Compound; System; Method; Remark; ²H quadrupole coupling constant C_Q [MHz]; Asymmetry parameter η of the electric field gradient tensor
amorphous indium-zinc oxide (5:1 In:Zn); "H atom (neighbours In at 1.90 Å (which has 5 O), In at 1.91 Å (4 O); nearest O at 2.42 and 2.70 Å) at an O vacancy holding one H (charge +1; as H on metal; the missing O was bonded to 4 In; nearest metals In at 2.0 Å, In at 2.3 Å, In at 2.5 Å, In at 2.9 Å and Zn at 3.4 Å)"; HSE06 on r²SCAN geometries; "such values missed their lab check, which had only other elements; a learned potential made the glass"; 0.043; 0.77
amorphous multicomponent oxide with In, Ga and Zn cations in a mole ratio of 10:1:1; "H atom (neighbours In at 1.76 Å (which has 4 O); nearest O at 2.79 and 2.87 Å) at interstitial H (charge -1; as H on metal; nearest metals In at 1.8 Å, In at 2.8 Å, Zn at 2.9 Å, Ga at 3.2 Å and In at 3.2 Å)"; r²SCAN; "such values missed their lab check, which had only other elements; a learned potential made the glass; usually not the lowest form at this charge; includes a lasting rearrangement of the glass"; 0.052; 0.06
amorphous multicomponent oxide with In, Ga and Zn cations in a mole ratio of 5:1:6; "H atom (neighbours Zn at 1.58 Å (which has 3 O), In at 2.24 Å (3 O); nearest O at 2.40 and 2.73 Å) at an O vacancy with one H 3.7 Å away (charge -1; as H on metal; the missing O was bonded to 2 In and 2 Zn; the metals nearest to the vacant site are Zn at 1.8 Å, In at 2.0 Å, Zn at 2.3 Å, In at 2.7 Å and In at 3.4 Å)"; r²SCAN; "such values missed their lab check, which had only other elements; a learned potential made the glass; it may ionize in a larger cell; metals trap two of the electrons, and in HSE06 such forms are almost never as stable as charge +1"; 0.058; 0.29
amorphous indium-zinc oxide (1:1 In:Zn); "H atom (of a hydroxyl; nearest O at 0.978 and 1.99 Å; its O has Zn at 2.01 Å (which has 4 O), Zn at 2.07 Å (5 O), In at 2.48 Å (5 O)) at interstitial H (charge -1; as a hydroxyl; nearest metals Zn at 2.4 Å, Zn at 2.5 Å, Zn at 2.8 Å, Zn at 2.8 Å and Zn at 2.8 Å)"; HSE06 on r²SCAN geometries; "such values missed their lab check, which had only other elements; a learned potential made the glass; it may ionize in a larger cell; metals trap two of the electrons, and in HSE06 such forms are almost never as stable as charge +1"; 0.260; 0.01
glassy In2O3; "H atom (of a hydroxyl; nearest O at 1.022 and 1.58 Å; its O has In at 2.11 Å (which has 6 O), In at 2.24 Å (6 O), In at 2.40 Å (5 O)) at interstitial H (charge -1; as a hydroxyl; nearest metals In at 2.4 Å, In at 2.5 Å, In at 2.7 Å, In at 2.9 Å and In at 2.9 Å)"; HSE06 on r²SCAN geometries; "such values missed their lab check, which had only other elements; a learned potential made the glass; it may ionize in a larger cell; metals trap two of the electrons, and in HSE06 such forms are almost never as stable as charge +1; includes a lasting rearrangement of the glass"; 0.146; 0.14
amorphous indium-gallium oxide (2:1 In:Ga); "H atom (neighbours Ga at 1.57 Å (which has 3 O), In at 2.28 Å (5 O); nearest O at 2.60 and 2.72 Å) at an O vacancy holding one H (charge -1; as H on metal; the missing O was bonded to 2 In and 2 Ga; nearest metals In at 1.9 Å, Ga at 1.9 Å, Ga at 2.1 Å, In at 2.6 Å and Ga at 3.5 Å)"; LAK on r²SCAN geometries; "such values missed their lab check, which had only other elements; a learned potential made the glass; metals trap two of the electrons, and in HSE06 such forms are almost never as stable as charge +1"; 0.083; 0.12
amorphous InGaZnO4 with a low mass density of 4.75 g cm⁻³; "H atom (neighbours Ga at 1.61 Å (which has 3 O), Zn at 1.95 Å (3 O); nearest O at 2.56 and 2.61 Å) at an O vacancy holding two H (charge 0; as two H on metals; the missing O was bonded to 2 In, 1 Ga and 1 Zn; nearest metals In at 2.0 Å, Ga at 2.3 Å, Zn at 2.6 Å, In at 2.6 Å and Zn at 3.5 Å)"; LAK on r²SCAN geometries; "such values missed their lab check, which had only other elements; a learned potential made the glass; includes a lasting rearrangement of the glass"; 0.069; 0.19
amorphous In-Ga oxide (In:Ga = 3:1); "H atom (neighbours In at 1.97 Å (which has 4 O), In at 2.01 Å (5 O), In at 2.40 Å (5 O); nearest O at 2.60 and 2.66 Å) at an O vacancy holding one H (charge -1; as H on metal; the missing O was bonded to 4 In; nearest metals In at 2.0 Å, In at 2.3 Å, In at 2.3 Å, In at 2.3 Å and In at 3.6 Å)"; LAK on r²SCAN geometries; "such values missed their lab check, which had only other elements; a learned potential made the glass; it may ionize in a larger cell; metals trap two of the electrons, and in HSE06 such forms are almost never as stable as charge +1"; 0.027; 0.59